First-principles data

r²SCAN on HSE06 geometries predicts that As on N's site next to B on Ga's site in wurtzite GaN [P63mc] (charge +1, spin 1/2, about Cs symmetry, nucleus: Ga with 3 N at 1.92 to 1.93 Å and 1 As at 2.31 Å, 2.31 Å from the atom with the most spin, mean of 2 alike) has a ⁶⁹Ga quadrupolar coupling constant CQ of 11.4 MHz and a N↑ − N↓ in the atom's Voronoi cell of 0.012 electrons.
r²SCAN on HSE06 geometries gives the Be_{Ga}–Be_{Ga} pair in beta-gallium sesquioxide (charge -1, spin 1/2, on the Ga site with 4 O at a mean 1.84 Å and the Ga site with 4 O at a mean 1.84 Å, about Cs symmetry, nucleus: Ga with 6 O at 1.94 to 2.06 Å, 3.22 Å from the atom with the most spin) a ⁶⁹Ga quadrupolar coupling constant CQ of 7.31 MHz and a N↑ − N↓ in the atom's Voronoi cell of -0.001 electrons.